Simulation summary

Task: estimate the r2SCAN+rVV10 with HSE06 band edges result for tetragonal MnIr(110)/rhombohedral InSe(0001) (remark: this method failed a lab check: a barrier's change between two metals on one substrate).
Answer: electron barrier 0.10 eV and hole barrier 1.03 eV

Q: What does r2SCAN+rVV10 with HSE06 band edges give for D022 NbGa3(101)/rhombohedral RbSmS2(0001) (remark: this method failed a lab check: a barrier's change between two metals on one substrate; 4f levels left out)?
A: The electron barrier is 2.83 eV and the hole barrier is 0.26 eV.

Task: estimate the r2SCAN+rVV10 with HSE06 band edges result for Fm-3m NbN(100) on F-43m GaP(110) (remark: this method failed a lab check: a barrier's change between two metals on one substrate).
Answer: electron barrier 1.42 eV and hole barrier 0.79 eV

Task: estimate the r2SCAN with HSE06 band edges result for Rh2Ge on AlGaN2(0001) (remark: this method failed its lab check).
Answer: electron barrier 1.38 eV and hole barrier 2.80 eV

Task: estimate the r2SCAN with HSE06 band edges result for a VNi2/ZnO(0001) Schottky contact (remark: this method failed its lab check).
Answer: electron barrier -0.37 eV and hole barrier 2.87 eV

Q: What does r2SCAN+rVV10 with HSE06 band edges give for hexagonal Ti2AlC(0001)/antifluorite Be2C(111) (remark: this method failed a lab check: a barrier's change between two metals on one substrate)?
A: The electron barrier is 1.10 eV and the hole barrier is 0.81 eV.

Q: What does r2SCAN with HSE06 band edges give for an AuIn2/ZnO(000-1) Schottky contact (remark: this method failed its lab check)?
A: The electron barrier is 0.43 eV and the hole barrier is 2.07 eV.

Q: What does r2SCAN+rVV10 with HSE06 band edges give for Ba(110) on BaF2(111) (fluorite structure)?
A: The electron barrier is 1.10 eV.